DFT results

## Mg3Te2S (Cm)
B3PW91 results
remark: doubtful: it includes the strain energy of another functional's geometry
mixing energy relative to MgTe and MgS in the R-3m structure: 32.68 meV/atom